DFT results

## TlBiSe2 (R-3m), -1% biaxial strain in the (0001) plane
SevenNet-l3i5 (machine-learned potential) results
lowest Γ-point phonon frequency excluding acoustic modes (imaginary reported as negative): 38.24 cm^-1

## NiSi2 (Fm-3m)
RPBE results
lowest Γ-point phonon frequency excluding acoustic modes (imaginary reported as negative): 301.4 cm^-1

## Ge1 Si11 (R3, rhombohedral)
r2SCAN meta-GGA results
lowest Γ-point phonon frequency excluding acoustic modes (imaginary reported as negative): 101.4 cm^-1

## full-Heusler NbFe₂Al, -0.75% biaxial strain in the (001) plane
GGA-PBE results
lowest Γ-point phonon frequency excluding acoustic modes (imaginary reported as negative): 230.5 cm^-1